First-principles data

Task: estimate the r2SCAN meta-GGA result for FeRh2Zn (#123).
Answer: V_zz at the Fe nucleus -1.68 ×10²¹ V/m², η_Q(Fe) 0.00, V_zz at the Rh nucleus -2.30 ×10²¹ V/m², η_Q(Rh) 0.50, V_zz at the Zn nucleus 0.35 ×10²¹ V/m² and η_Q(Zn) 0.00